[PBE0-D3(BJ)//ωB97X-D3(BJ)] gas-phase dissociative electron attachment e⁻ + Te(NEtMe)2 → Te(NEtMe)⁻ + NEtMe (remark: not checked against measurements): thermodynamic energy threshold E_thr at 0 K = 0.06 eV
[rev-vdW-DF2] TaCl5 adsorbed on the N(CH3)2-precovered Si-terminated TaSi2(10-12) surface (3.9 N(CH3)2/nm²), surface cell area 1.53 nm²: adsorbate net charge from Bader charge analysis = -0.34 e, adsorbate-induced work function change = 0.98 eV, harmonic ν_max of the adsorbate = 379 cm-1
[RPBE//r2SCAN+rVV10] (010) surface of YF3, reaction YI* + F* + SiI4(g) → YI2* + SiFI3(g) at a top Y atom (originally bonded to 8 F), 1.66 nm² surface cell (remark: not checked against measurements): ΔE of ligand uptake = 0.07 eV
[LAK on r2SCAN geometries] amorphous In-Ga oxide (In:Ga = 1:5), O atom (bonded to 3 Ga; 3.78 Å from the defect) at an O vacancy (charge +2; the missing O was bonded to 3 Ga; nearest metals Ga at 1.4 Å, Ga at 2.2 Å, Ga at 2.4 Å, Ga at 3.4 Å and Ga at 3.5 Å) (remark: such values missed their lab check; a learned potential made the glass; the structure isn't a minimum in HSE06; includes a lasting rearrangement of the glass): NQCC C_Q for ¹⁷O = 5.09 MHz
[HISS] interstitial H in the SiO2/Si(110) interface region, d = 3.0 Å from interface 2 into a-SiO2, bonding: 1 O (q = +1), 1 Si (q = -1) (remark: one site in one model; a metastable level in HSE06; its rebonding leaves an atom further out short of a bond; the H stays a proton, with its electrons on the stack's own atoms; its depth differs with its charge; the same calculation in HSE06 missed its lab check): Fermi energy relative to the Si VBM at which charge states 0 and -1 are equally stable = 1.37 eV
[HSE06 on r2SCAN geometries] amorphous gallium zinc oxide with an atomic Ga:Zn ratio of 1:2, O atom (bonded to 1 Ga and 2 Zn; 3.15 Å from the defect) at interstitial H (charge -1; as a hydroxyl; nearest metals Ga at 2.5 Å, Zn at 2.6 Å, Zn at 2.7 Å, Zn at 2.8 Å and Ga at 2.8 Å) (remark: such values missed their lab check; a learned potential made the glass; metals trap two of the electrons, and in HSE06 such forms are almost never as stable as charge +1): NQCC C_Q for ¹⁷O = 4.52 MHz
[PBEsol on HSE06 geometries] monoclinic Ga2O3, point defect Au(Ga), charge +1, spin 1/2, on the Ga site with 6 O at a mean 2.00 Å, about C1 symmetry, nucleus: Ga with 6 O at 1.91 to 2.19 Å, 3.17 Å from the atom with the most spin: e²qQ/h for ⁶⁹Ga = 16.1 MHz, net spin within the atom's Voronoi cell = -0.001 electrons
[RPBE//r2SCAN+rVV10] β-Si3N4(0001) at surface densities of 6.0 F nm⁻² and 6.0 NH nm⁻², etch step (*N)SiF3 + COF2(g) → *N(COF) + SiF4(g) (COF2 breaking the last Si-N back bond; once the site has reacted with 2 HF), 1.50 nm² surface cell (remark: not checked against measurements; a better way to the gas may need less): E_des of the gaseous product = -0.17 eV
[HSE06 on r2SCAN geometries] amorphous indium gallium zinc oxide with an atomic ratio of In:Ga:Zn = 2:1:2, O atom (bonded to 2 In, 1 Ga and 1 Zn; 3.69 Å from the defect) at interstitial H (charge -1; as a hydroxyl; nearest metals Zn at 2.6 Å, In at 2.6 Å, In at 2.9 Å, In at 2.9 Å and In at 3.0 Å) (remark: such values missed their lab check; a learned potential made the glass; it may ionize in a larger cell; metals trap two of the electrons, and in HSE06 such forms are almost never as stable as charge +1): NQCC C_Q for ¹⁷O = 1.17 MHz
[DFT (r2SCAN)] ScAl [Pm-3m] (remark: not checked against measurements): bulk ballistic conductance per unit area along [1-10] at room temperature = 0.387 ×10¹⁵ S/m²
[DFT (r2SCAN)] amorphous ZrSiO4 with one added Zn atom, q = +2, ensemble mean over amorphous models, lowest-energy site in each (remark: this method missed its lab check; a learned potential made the glass): nearest-neighbor distance of Zn = 1.87 angstrom
[TASK] V_O near the Al2O3/Si(001) interface, 1.0 Å into amorphous Al2O3 from interface 2, the lower Si(001) face against Al2O3, site bonded to 2 Al + 1 Si (remark: one site in one model; a nearby site is lower; a lower state of another sort isn't counted; a lower structure may be missing; the same calculation in HSE06 missed its lab check): effective correlation energy U (negative for negative-U behavior), charge state +1 = -0.65 eV
[transition-state theory on RPBE with r2SCAN+rVV10's prefactor] a single C adatom on Mo(211) (remark: the same calculation in r2SCAN+rVV10 missed its lab check on barriers): hopping rate per path in the second easiest direction at 25 °C = 0.00048 s⁻¹, hopping rate per path in the second easiest direction at 100 °C = 0.85 s⁻¹, hopping rate per path in the second easiest direction at 250 °C = 4300 s⁻¹, hopping rate per path in the second easiest direction at 400 °C = 480000 s⁻¹
[hybrid DFT (HSE06)] CaF2 [Fm-3m], interstitial Al, in the lowest form on its migration path (remark: a rival form or path lies close; not checked against measurements): minimum principal component of the elastic dipole tensor, charge state +1, Fermi level at the valence band maximum (positive for expansion) = 11.1 eV, elastic dipole P_mid (intermediate eigenvalue, positive for outward expansion of the crystal), charge +1, EF = VBM = 11.1 eV, largest eigenvalue of the defect force-dipole tensor at charge +1, with the Fermi level at the valence band edge (positive when the defect expands the lattice) = 17.1 eV
[hybrid DFT (HSE06)] HfZrO4 [Pc], Co on Hf's site, polar orthorhombic phase, Hf and Zr in alternate (001) planes, charge -1, spin 2, about C1 symmetry, nucleus: O with 1 Hf at 2.10 Å, 2 Zr at 2.11 to 2.23 Å and 1 Co at 2.22 Å, 2.22 Å from the atom with the most spin: local p-channel spin population (PAW-sphere projection) = 0.067 electrons
[r2SCAN+rVV10] non-polar orthorhombic Hf0.5Zr0.5O2 (space group Pbcn) co-doped with 3.12 cat.% Sr and 6.25 cat.% Ta, cell and ions relaxed to zero stress, single Zr15Hf14Ta2SrO64 SQS cell: average Bader charge of Ta = 3.05 e, average Bader charge of Hf = 2.73 e, average Bader charge of Zr = 2.70 e, average Bader charge of Sr = 1.60 e, average Bader charge of O = -1.35 e
[r2SCAN+rVV10] Q³ α-cristobalite SiO2(101) surface (4.9 SiOH nm⁻²), band of the Si-O stretch of O bonded to Mo and Si (mixed with the Mo-O stretch of O bonded to Mo and Si; one mode per cell) at the reacting site after the step O-MoCl4* + NH3 → O-MoCl3(NH2)* + HCl (earlier: MoCl5 binds at O-H and loses Cl as HCl), cell area 1.6 nm² (remark: such values missed their lab check in r2SCAN+rVV10; the product may have lower forms): band position (harmonic approximation) = 970 cm-1, harmonic frequency of the deuterated isotopologue (D replacing H) = 969 cm-1
[HSE06 ΔSCF on r2SCAN+rVV10 geometries] hydroxylated monoclinic HfO2(-111), with 2.3 terminal OH and 2.3 bridging OH per nm², C atom (bonded to 3 H and C; one of 6 alike) of intact adsorbed 2,2,6,6-tetramethyl-3,5-heptanedione (enol), coverage 0.57 per nm² (remark: not checked against measurements; at best metastable, as a reacted form is lower): core-level C 1s binding-energy shift (relative to C bonded to 3 H and C in gaseous Hthd, a mean over 6 such atoms) = -0.24 eV
[PBEsol on HSE06 geometries] sapphire (Al2O3), Y(Al)-Ga(Al) pair, charge -1, spin 1/2, about C1 symmetry, nucleus: Y with 6 O at 2.03 to 2.34 Å, part of the defect, 2.75 Å from the atom with the most spin (remark: this charge is never the stable one): net spin within the atom's Voronoi cell = 0.064 electrons
[HSE06 ΔSCF on r2SCAN geometries] amorphous indium gallium zinc oxide with an atomic ratio of In:Ga:Zn = 1:2:1, In atom (with a share of the trapped electrons; neighbours O at 2.15, 2.17, 2.25 and 2.30 Å; nearest metal Ga at 2.76 Å; 2.13 Å from the defect) at an O vacancy with one H 3.9 Å away (charge -1; as H on metal; the missing O was bonded to 2 Ga and 1 Zn; the metals nearest to the vacant site are Ga at 1.3 Å, Ga at 2.1 Å, In at 2.1 Å, Ga at 3.3 Å and Ga at 3.4 Å) (remark: not checked against measurements; a learned potential made the glass; metals trap two of the electrons, and in HSE06 such forms are almost never as stable as charge +1; without the cell's charged background, about 0.2 eV higher per unit of positive charge): In 3d core-level binding energy shift relative to the In average in the defect-free film = -0.40 eV
[r2SCAN ΔSCF on r2SCAN+rVV10 geometries] bare Ir(111), Co atom (bonded to 4 C, and to Ir of the surface) of intact adsorbed dicobalt hexacarbonyl tert-butylacetylene, coverage 0.63 per nm² (remark: its lab check passed, but had no case like this; partly dissociated, with a bond stretched by over 18%; its calibration, in a metal, may not carry over; at best metastable, as a reacted form is lower; less sure for a transition metal in a compound): Co 2p3/2 binding energy (referenced to the Fermi level, calibrated to one measured line) = 778.69 eV
[ωB97X-D3(BJ)] the transition state of the gas-phase oxygen transfer Rh(C2H4)2(acac) + N2O → RhO(C2H4)2(acac) + N2, triplet path; acac: acetylacetonate: unsigned imaginary frequency νi = 567 cm-1, sum of Hirshfeld charges on the atoms of the first reactant = 0.41 e, sum of atomic spin populations over the first reactant = 0.79
[optB88-vdW//rev-vdW-DF2] RuCl4(a) → RuCl3(a) + Cl(a) on the Ru(0001) surface with a preadsorbed boron density of 23.6 atoms/nm², surface cell area 1.02 nm² (remark: the same calculation in rev-vdW-DF2 missed its lab check on clean surfaces' barriers; the layer has a lower arrangement that the search missed; the barrier may be far too high, as the path may not begin at the reactant's lowest pose; the layer rearranges into a higher form than its reference, and a lower one may exist; the search may have missed a lower arrangement of the layer): apparent activation energy relative to the gas-phase reactant = -3.99 eV, ETS(covered) − ETS(clean), both relative to the gas phase = 1.78 eV
[PBEsol ΔSCF on r2SCAN geometries] amorphous SiO2 between Ru(0001) electrodes with 1.1 more O per nm², Si atom (bonded to 3 O at 1.63 to 1.66 Å and 1 Si at 2.51 Å; 1.4 Å from the defect's centre; 4.8 Å into the amorphous SiO2 from the electrode's outer plane) at an O vacancy (3.8 Å into the amorphous SiO2 from the electrode's outer plane) in a stack (remark: atoms' shifts narrowly missed their lab check; one small model of the interface; the frozen core made Si's shifts 12% too large in test molecules): Si 2p core-level shift relative to the same atom in the defect-free structure = -0.86 eV, Si 2p chemical shift due to initial-state effects, relative to the same atom in the defect-free system = -0.15 eV, screening part of the defect-induced Si 2p core-level shift (same atom, with vs. without the defect) = -0.71 eV